With r2SCAN + spin-orbit coupling, we obtain for orthorhombic Cs<sub>2</sub>LiLuAs<sub>2</sub> (space group Ibam) a SOC-corrected r2SCAN band gap of 1.49 eV.
Calculations on Sr4MnAs4 (space group P42/nmc) with r2SCAN+rVV10 yield a number of electrons in occupied 3d states per Mn atom of 5.6, an occupied Mn 3d band centre relative to E<sub>F</sub> of -2.84 eV, a number of electrons in occupied 4s states per As atom of 1.8, an occupied As 4s band centre relative to E<sub>F</sub> of -9.78 eV, a number of electrons in occupied 4p states per As atom of 4.6 and an occupied As 4p band centre relative to E<sub>F</sub> of -1.55 eV.
With r2SCAN+rVV10, we obtain for monoclinic AgBi(IO<sub>3</sub>)<sub>4</sub> (space group Cc) an enthalpy of formation of -0.5 eV per atom.
Calculations on orthorhombic GdPdSn (space group Pnma) with DFT-r2SCAN yield a Gd 5d contribution to N(E<sub>F</sub>) in states per eV per Gd atom of 0.61, a Gd 4f contribution to N(E<sub>F</sub>) in states per eV per Gd atom of 0.042, a Pd 4d contribution to N(E<sub>F</sub>) in states per eV per Pd atom of 0.24, a Sn 5s contribution to N(E<sub>F</sub>) in states per eV per Sn atom of 0.027 and a Sn 5p contribution to N(E<sub>F</sub>) in states per eV per Sn atom of 0.50.